{"formula": "Al₃YN₄", "sg": "Cm", "case": "substitutional lithium on the aluminum site (Li_Al), ordered alloy, Wyckoff position 2a, coordinated by 4 N at an average distance of 1.95 Å", "xc": "hybrid DFT (HSE06)", "remark": "this charge state isn't settled", "dNN(Li–N) at q = -2 [angstrom]": 2.00, "Δr(Li) from the lattice site, q = -2 [angstrom]": 0.03}